NiGaP (space group F-43m) | WC | electronic density of states near the Fermi level (within about 0.2 eV) 0.303 states/eV per atom | mean Fermi velocity ⟨v$_{F}$⟩ 6.295 10⁵ m/s
Au$_{3}$Al (space group No. 187) | DFT-r2SCAN | electronic density of states near the Fermi level (within about 0.2 eV) 0.214 states/eV per atom | mean Fermi velocity ⟨v$_{F}$⟩ 8.793 10⁵ m/s | orientationally averaged unscreened plasma frequency 6.005 eV | Drude plasma frequency for light polarized in the basal plane 5.880 eV | unscreened plasma frequency along c 6.247 eV | ⟨ρλ⟩ (orientational average) 15.61 10⁻¹⁶ Ω m²
SrZn2P4 (space group I4/mmm) | DFT (LDA) | electronic density of states near the Fermi level (within about 0.2 eV) 0.288 states/eV per atom
Ca$_{2}$PdGe (space group No. 38) | LDA+SOC | electronic density of states near the Fermi level (within about 0.2 eV) 0.632 states/eV per atom | mean Fermi velocity ⟨v$_{F}$⟩ 3.822 10⁵ m/s